r²SCAN predicts that orthorhombic Pt3Ge2 (Cmcm, no. 63) (remark: not checked against measurements; the lattice has imaginary phonons at 295 K in one or more functionals) has a Pt s contribution to the projected density of states at the Fermi level of 6 %, a PDOS_Pt-p(E_F)/ΣPDOS(E_F) of 3 %, a Pt d-orbital share of the PDOS at E_F of 52 %, a Ge s contribution to the projected density of states at the Fermi level of 9 % and a PDOS_Ge-p(E_F)/ΣPDOS(E_F) of 30 %.